First-principles data

Task: estimate the DFT (r2SCAN) result for ScMnAsO (P4/nmm).
Answer: density of states within about 0.4 eV of the Fermi energy 0.420 states/eV per atom, spin polarization near E_F -7.07 % and maximum site-projected spin moment 2.207 μ_B

Q: What does DFT (PBEsol) give for the (001) facet of Al4CuPt (C2/m) (7.0 Å thick film)?
A: The E_vac − E_F is 4.53 eV.

Task: estimate the HISS result for Ti2IrGe2 (C2/m).
Answer: calculated E_gap 0.00 eV

Q: What does r²SCAN+D3(BJ)+SOC give for a neutral gold vacancy (VAu) (site 2 of 5) in Au10BaCa (Pmmm) (24-atom supercell, referenced to the pure elements) (remark: doubtful: it includes the strain energy of another functional's geometry)?
A: The E_form is 1.05 eV.

Q: What does DFT (r2SCAN) give for O2Si (P-1)?
A: The unit-cell parameter a is 4.859 angstrom, the cell length b is 7.318 angstrom and the cell length c is 7.350 angstrom.

Q: What does DFT (r2SCAN) give for the (100) facet of Ni6PtZn2 (C2/m) (11.3 Å thick film)?
A: The density of states within about 0.2 eV of the Fermi energy is 0.803 states/eV per atom, the spin polarization near E_F is -50.66 % and the maximum site-projected spin moment is 0.961 μ_B.

Q: What does DFT (PBEsol) give for B3Nb (C2/c)?
A: The bulk modulus is 289 GPa.

Q: What does HISS give for titanium on the indium site (TiIn) in a sheet of InSbSe3 (1 of 4 replaced)?
A: The calculated maximum gap around the Fermi energy is 1.045 eV, the calculated highest occupied to lowest unoccupied eigenvalue gap is 1.045 eV, the total spin magnetic moment of the cell is 1 μ_B and the maximum site-projected spin moment is 0.931 μ_B.